Simulation summary

When a C atom (in C4H10O3P; bonded to 2 H, C and P) of reacted BuPO3H2 (split into C4H10O3P (on Ti) and H (on Ti)) on clean TiN(100) surface (coverage 0.56 × 10¹⁴ cm⁻²) is calculated with r2SCAN ΔSCF on r2SCAN+rVV10 geometries (remark: its lab check passed, but had no case like this; other products may be lower; the hole is probably overscreened in this small cell; a charge-transfer final state, so the main line may lie higher), the C 1s BE (vs. EF, one-point calibration to experiment) is 285.98 eV.

We ran r2SCAN on NiAl3 (nickel trialuminide) (space group Pnma, no. 62) (cementite-type structure, axes c < a < b, in tension along [001], other stresses relaxed) and found that its transverse strain ε⊥ orthogonal to [100] and the load under an applied tensile strain of 13.8% is -3.4 %, its transverse strain ε⊥ orthogonal to [100] and the load under an applied tensile strain of 15% is -3.6 %, its transverse strain ε⊥ orthogonal to [100] and the load under an applied tensile strain of 16.2% is -3.9 % and its transverse strain ε⊥ orthogonal to [100] and the load under an applied tensile strain of 17.5% is -4.1 %.

We ran r2SCAN on a substitutional Cr impurity at the Nb site (CrNb) in Nb2N (diniobium nitride) (space group P-31m, no. 162) (remark: not checked against measurements) and found that its Cr impurity formation energy, referenced to bulk Cr and bulk Nb is 1.48 eV.

We ran RPBE//r2SCAN+rVV10 on the reaction 1/2 Cl2(g) → Cl(surface) on initially bare Rh(111), after adsorbing 4.0 Cl per nm² (0.75 nm² cell) (remark: r2SCAN+rVV10 missed its lab check; r2SCAN+rVV10's magnetism here may be an artefact) and found that its average ΔE of reaction over the coverage range from zero to the present coverage is -1.62 eV and its ΔEr averaged over the coverage interval starting at 1.3 nm⁻² and ending at this coverage is -1.60 eV.